Simulation summary

Calculations on L10 PdPt with SevenNet-0 (machine-learned potential) yield a mixing energy relative to Pd and Pt in the Fm3̄m structure of -32.63 meV per atom.